Cs2PuO4H2 in P-1, #2 by r2SCAN shifted to the HSE06 gap => absorption threshold for vertical transitions at α = 1 μm⁻¹ 3.02 eV, calculated blueshift of the absorption onset from the bandgap 0.05 eV, absorption threshold for vertical transitions at α = 10 μm⁻¹ 3.09 eV, absorption coefficient at 589 nm from direct transitions 0.00 per μm, ideal PCE at 0.5 μm absorber thickness (direct transitions only) 4.3 %
NiKCs2F6 in I4/mmm, #139 by r2SCAN+U shifted to the HSE06 gap => absorption threshold for vertical transitions at α = 1 μm⁻¹ 3.08 eV, calculated blueshift of the absorption onset from the bandgap 0.13 eV, absorption threshold for vertical transitions at α = 10 μm⁻¹ 4.61 eV, absorption coefficient at 589 nm from direct transitions 0.00 per μm, ideal PCE at 0.5 μm absorber thickness (direct transitions only) 1.2 %
CdSbO2F in P21/m, #11 by r2SCAN+rVV10 shifted to the HSE06 gap => absorption threshold for vertical transitions at α = 1 μm⁻¹ 3.33 eV, calculated blueshift of the absorption onset from the bandgap 0.08 eV, absorption threshold for vertical transitions at α = 10 μm⁻¹ 4.82 eV, absorption coefficient at 589 nm from direct transitions 0.00 per μm, ideal PCE at 0.5 μm absorber thickness (direct transitions only) 2.0 %
C9H13NO4 in Cc, #9 by r2SCAN+rVV10 shifted to the HSE06 gap => absorption threshold for vertical transitions at α = 1 μm⁻¹ 4.57 eV, calculated blueshift of the absorption onset from the bandgap 0.25 eV, absorption threshold for vertical transitions at α = 10 μm⁻¹ 4.59 eV, absorption coefficient at 589 nm from direct transitions 0.00 per μm, ideal PCE at 0.5 μm absorber thickness (direct transitions only) 0.0 %
MgGeS3 in P21/c, #14 by r2SCAN+rVV10 shifted to the HSE06 gap => absorption threshold for vertical transitions at α = 1 μm⁻¹ 3.75 eV, calculated blueshift of the absorption onset from the bandgap 0.19 eV, absorption threshold for vertical transitions at α = 10 μm⁻¹ 4.19 eV, absorption coefficient at 589 nm from direct transitions 0.00 per μm, ideal PCE at 0.5 μm absorber thickness (direct transitions only) 0.4 %
CaAgLiCl4 in Imma, #74 by r2SCAN shifted to the HSE06 gap => absorption threshold for vertical transitions at α = 1 μm⁻¹ 5.05 eV, calculated blueshift of the absorption onset from the bandgap 0.17 eV, absorption threshold for vertical transitions at α = 10 μm⁻¹ 6.04 eV, absorption coefficient at 589 nm from direct transitions 0.00 per μm, ideal PCE at 0.5 μm absorber thickness (direct transitions only) 0.0 %
AgC4PN4F2 in Pbcm, #57 by r2SCAN shifted to the HSE06 gap => absorption threshold for vertical transitions at α = 1 μm⁻¹ 5.40 eV, calculated blueshift of the absorption onset from the bandgap 0.01 eV, absorption threshold for vertical transitions at α = 10 μm⁻¹ 5.48 eV, absorption coefficient at 589 nm from direct transitions 0.00 per μm, ideal PCE at 0.5 μm absorber thickness (direct transitions only) 0.0 %
TlN2O6 in P1, #1 by r2SCAN shifted to the HSE06 gap => absorption threshold for vertical transitions at α = 1 μm⁻¹ 4.03 eV, calculated blueshift of the absorption onset from the bandgap 0.38 eV, absorption threshold for vertical transitions at α = 10 μm⁻¹ 4.58 eV, absorption coefficient at 589 nm from direct transitions 0.00 per μm, ideal PCE at 0.5 μm absorber thickness (direct transitions only) 0.0 %